DFT results

clean (10$\bar{1}$0)-oriented GaN surface, reaction Mg(C5H5)2(g) → MgC5H5* + C5H5* (dissociative adsorption; MgC5H5 goes to the N atom and C5H5 to the Ga atom) at two top atoms that surface each other across a trough (bare Ga and bare N), in-plane supercell area 1.32 nm² by transition-state theory on HSE06-D3(BJ)//r2SCAN+rVV10 (remark: r2SCAN+rVV10 missed its lab check on barriers; a higher saddle may lie on the way; a lower path may exist; crowded by its periodic images; the saddle covers only a later part of the step) -> log10(k/s⁻¹) from the start of the reaction path at 700 °C 10.8, log10(k/s⁻¹) from the start of the reaction path at 900 °C 11.2, log10(k/s⁻¹) from the start of the reaction path at 1100 °C 11.5
monoclinic HfO$_2$, $\mathrm{O_{i}}$-$\mathrm{Si_{Hf}}$ complex, charge 0, at a 4-fold site of O, C1 symmetry, local vibrational mode: the 2nd highest of 2, mainly a stretch of O-Si by DFT-r2SCAN (remark: its lab check passed, but had no case like this; may lie within the host's longitudinal optical band) -> mode frequency (harmonic) 839 cm-1, harmonic wavenumber for ²⁸Si → ³⁰Si isotopic substitution at the Si atom of the defect 835 cm-1
gas-phase dissociative ionization e⁻ + CHF2CHF → CHF=CHF + F⁺ + 2 e⁻, parent molecule: 1,2,2-trifluoroethyl radical by PBE0-D3(BJ)//ωB97X-D3(BJ) (remark: not checked against measurements) -> thermodynamic threshold (T = 0 K) 19.93 eV
alpha-cristobalite SiO$_2$ (101) surface carrying 4.9 × 10¹⁴ NH$_2$/cm², band of the wag of NH2 bonded to Si (mixed with the Si-N stretch of NH2 bonded to Si; 2 modes per cell) at the reacting site after the step N-H* + HfCl4 → N-HfCl3* + HCl, 1.6 nm² per periodic cell by rev-vdW-DF2 (remark: such values missed their lab check in r2SCAN+rVV10; one of several forms of this termination; the product may have lower forms; less sure, as it couples to atoms that were held) -> mean harmonic wavenumber weighted by IR intensity 605 cm-1
the reaction Ru(dmbd)* → Ru(CH3C(CH)C(CH2)CH3)* + H* on Ru(10-15), dmbd: 2,3-dimethylbutadiene by optB88-vdW//rev-vdW-DF2 (remark: this method puts whole depositions too far uphill) -> reaction energy with each species adsorbed separately -0.11 eV
pair of neutral Si and Rh atoms in vacuum, head-on approach along the lowest potential curve found, at the stated c.m. energy by scalar-relativistic ωB97M-V (remark: not checked against measurements) -> distance of closest approach r$_0$ at E = 1000 eV 0.528 Å, distance of closest approach r$_0$ at E = 3000 eV 0.358 Å
CoCp(CO)2 adsorbed on hydroxylated bixbyite Y2O3(111), with 3.1 bridging OH per nm², molecularly adsorbed at 0.52 per nm² by r2SCAN+rVV10 (remark: a bond of the surface opens) -> surface preparation energy (distortion to the adsorption geometry) 2.87 eV, adsorbate deformation energy 1.96 eV, interaction term of the adsorption energy, with adsorbate and surface in their deformed geometries -6.58 eV, nonlocal dispersion contribution to the adsorption energy -0.52 eV
an isolated pair of neutral Ge and I atoms, lowest electronic state found, positive if the I end is positive by scalar-relativistic r2SCAN -> permanent dipole moment (PDM) at R = 1.3 Å 2.45 D, permanent dipole moment (PDM) at R = 1.4 Å 2.52 D, permanent dipole moment (PDM) at R = 1.5 Å 2.53 D, permanent dipole moment (PDM) at R = 1.6 Å 2.46 D, permanent dipole moment (PDM) at R = 1.8 Å 2.08 D, permanent dipole moment (PDM) at R = 2 Å 1.38 D